Calculated properties

When the reaction [C6H13BO2]* + Ru(tmm)(CO)3 → [C6H13BO2]Ru(tmm)(CO)2* + CO (Ru(tmm)(CO)3 = tricarbonyl(trimethylenemethane)ruthenium) at a full inhibitor layer of pinacolborane (bound by HBpin → HBpin*; 2.2 per nm²) on clean TiN(100) surface (10 Pa gas pressure, 1.78 nm² cell) is calculated with transition-state theory on r2SCAN+rVV10 (remark: not checked against measurements; a structure isn't fully relaxed; from a constrained structure, not a true saddle; other bonds change too; the final products' energy is unknown; with estimated vibrations), the log10 of net reaction events per site per second at 150 °C, disregarding competing reactions is -43.4, the log10 of net reaction events per site per second at 250 °C, disregarding competing reactions is -35.6 and the log10 of net reaction events per site per second at 350 °C, disregarding competing reactions is -30.2. When the reaction Ru(PhEt)(Et-chd) → Ru(PhEt)* + Et-chd* (Ru(PhEt)(Et-chd) = (1-ethyl-1,4-cyclohexadiene)(ethylbenzene)ruthenium) at a full inhibitor layer of pyridine (bound by pyridine → C5H4N* + ½ H2; 4.7 per nm²), less one molecule per cell, on bare Cu(111) (1.48 nm² cell, gas at 10 Pa) is calculated with transition-state theory on rev-vdW-DF2//r2SCAN+rVV10 (remark: not checked against measurements; a by-product's leaving isn't counted; a higher saddle may lie on the way; a spectator ligand has slipped on or left its metal; from a constrained structure, not a true saddle; the inhibitors move aside, over an unknown barrier; with estimated vibrations), the log10 of net reaction events per site per second at 150 °C, disregarding competing reactions is -32.7, the log10 of net reaction events per site per second at 250 °C, disregarding competing reactions is -26.3 and the log10 of net reaction events per site per second at 350 °C, disregarding competing reactions is -22.0. We ran transition-state theory on ωB97M-V//r2SCAN+rVV10 on the reaction Ru(EtCp)* + H2 → RuH* + EtCpH on amorphous HfO2 carrying chemisorbed O-Ru(EtCp)* (from Ru(EtCp)(dmpd) + O-H*, Hdmpd eliminated), 6.7 OH per nm² (10 Pa gas pressure, 1.19 nm² cell) (remark: not checked against measurements; from a constrained structure, not a true saddle; one patch of a glass that a learned potential made; the reference surface relaxed to a lower form; with estimated vibrations) and found that its log10 of net reaction events per site per second at 150 °C, disregarding competing reactions is -29.0, its log10 of net reaction events per site per second at 250 °C, disregarding competing reactions is -21.9, its log10 of net reaction events per site per second at 350 °C, disregarding competing reactions is -17.2 and its log10 of net reaction events per site per second at 450 °C, disregarding competing reactions is -13.8. When the reaction SiMe3(NMe2) → SiMe3* + NMe2* (SiMe3(NMe2) = (dimethylamino)trimethylsilane) on hydroxylated wurtzite ZnO(0001) (5.6 bridging OH/nm²) (10 Pa gas pressure, 1.08 nm² cell) is calculated with transition-state theory on HSE06-D3(BJ)//r2SCAN+rVV10 (remark: r2SCAN+rVV10 missed its lab check on sticking probabilities; a lower path may exist; an unconfirmed saddle; includes a rearrangement of the surface; other bonds change too; the polar slab has an unscreened field; the product can fall back, so it assumes a further step that takes 1 s; the saddle may be that of another motion; with estimated vibrations), the log10 of net reaction events per site per second at 150 °C, disregarding competing reactions is -0.3, the log10 of net reaction events per site per second at 250 °C, disregarding competing reactions is -0.9 and the log10 of net reaction events per site per second at 350 °C, disregarding competing reactions is -1.3. When the reaction [C6H5O]* + HfCl4 → Cl* + [C6H5O]HfCl3 at a full inhibitor layer of phenol (bound by phenol + OH* → C6H5O* + H2O; 4.1 per nm²), less one molecule per cell, on amorphous SiO2 with 4.1 OH per nm² (1.45 nm² cell, gas at 10 Pa) is calculated with transition-state theory on rev-vdW-DF2//r2SCAN+rVV10 (remark: not checked against measurements; an unconfirmed saddle; one patch of a glass that a learned potential made; the slab has a lower form; with estimated vibrations), the log10 of net reaction events per site per second at 150 °C, disregarding competing reactions is -11.4, the log10 of net reaction events per site per second at 250 °C, disregarding competing reactions is -9.5 and the log10 of net reaction events per site per second at 350 °C, disregarding competing reactions is -8.1. We ran transition-state theory on r2SCAN+rVV10 on the reaction Mo(NMe2)4 → Mo(NMe2)3* + NMe2* (Mo(NMe2)4 = tetrakis(dimethylamido)molybdenum) at a full inhibitor layer of aniline (bound by aniline → C6H6N* + ½ H2; 2.7 per nm²), less one molecule per cell, on clean (110) surface of tungsten (10 Pa gas pressure, 1.48 nm² cell) (remark: not checked against measurements; a higher saddle may lie on the way; its electronic state is in doubt; the product can fall back, so it assumes a further step that takes 1 s; with estimated vibrations) and found that its log10 of net reaction events per site per second at 150 °C, disregarding competing reactions is -9.0, its log10 of net reaction events per site per second at 250 °C, disregarding competing reactions is -10.7 and its log10 of net reaction events per site per second at 350 °C, disregarding competing reactions is -11.8. We ran transition-state theory on optB88-vdW//r2SCAN+rVV10 on the reaction [C4H9Si]H* + Ru(EtCp)2 → [C4H9Si]Ru(EtCp)* + EtCpH (Ru(EtCp)2 = bis(ethylcyclopentadienyl)ruthenium) at a full inhibitor layer of butylsilane (bound by SiH3(nBu) → SiC4H10* + H2; 6.3 per nm²) on clean (0001) surface of ruthenium (10 Pa gas pressure, 1.57 nm² cell) (remark: not checked against measurements; from a constrained structure, not a true saddle; the final products' energy is unknown; the reference layer relaxed to a lower form; with estimated vibrations) and found that its log10 of net reaction events per site per second at 150 °C, disregarding competing reactions is -121.8, its log10 of net reaction events per site per second at 250 °C, disregarding competing reactions is -98.9 and its log10 of net reaction events per site per second at 350 °C, disregarding competing reactions is -83.2. We ran transition-state theory on rev-vdW-DF2//r2SCAN+rVV10 on the reaction O-H* + MoF6 → O-MoF5* + HF at a full inhibitor layer of ethanol (bound by EtOH + OH* → C2H5O* + H2O; 5.4 per nm²) on a-Al2O3 with an OH site density of 7.2 sites/nm² (10 Pa gas pressure, 1.11 nm² cell) (remark: not checked against measurements; from a constrained structure, not a true saddle; one patch of a glass that a learned potential made; the slab has a lower form; with estimated vibrations) and found that its log10 of net reaction events per site per second at 250 °C, disregarding competing reactions is -3.7, its log10 of net reaction events per site per second at 400 °C, disregarding competing reactions is -3.1 and its log10 of net reaction events per site per second at 550 °C, disregarding competing reactions is -2.6. We ran transition-state theory on rev-vdW-DF2//r2SCAN+rVV10 on the reaction O-H* + Ru(EtCp)(dmpd) → O-Ru(dmpd)* + EtCpH (Ru(EtCp)(dmpd) = (2,4-dimethylpentadienyl)(ethylcyclopentadienyl)ruthenium) on hydroxylated ZrO2(-111) in the monoclinic phase, with 4.5 bridging OH/nm² (10 Pa gas pressure, 1.33 nm² cell) (remark: this method missed its lab check on sticking probabilities; crowded by its periodic images) and found that its log10 of net reaction events per site per second at 150 °C, disregarding competing reactions is -14.7, its log10 of net reaction events per site per second at 250 °C, disregarding competing reactions is -10.9, its log10 of net reaction events per site per second at 350 °C, disregarding competing reactions is -8.4 and its log10 of net reaction events per site per second at 450 °C, disregarding competing reactions is -6.8.